DFT results

Er11Co4Al9 (space group Cmmm), partner: Cu(001), face: (0 0 1); a learned potential, on a structure that it relaxed and DFT didn't; ML force field W_adh for the interface with Cu(001) (MLFF-optimised structure, not re-optimised by DFT) 2.91 J m-2